Calculated properties

r²SCAN run on InP, Co on the In site, charge -1, 3 unpaired electrons finished: on-site force constant of Co (in any direction) = 8.5 eV/Å²